Calculated properties

With r2SCAN+rVV10, we obtain for one Ca atom on a perfect, vacancy-free 1T-SnS2 ML sheet (freestanding) (at the transition state for passing through) a distance from the sheet's mid-plane of 2.69 Å, a Bader charge of Ca of 1.54 e, a Hirshfeld moment of Ca of 0.00 μB, a net spin moment of 0 μB, a shortest Ca-S distance of 2.59 Å and a deformation energy of the sheet of 5.55 eV.
With rev-vdW-DF2, we obtain for Hf adatom on free-standing 1H-TaS2 monolayer with a Ta monovacancy (where it lands) (remark: the same calculation in r2SCAN+rVV10 missed its lab check) a distance from the sheet's mid-plane of 2.46 Å.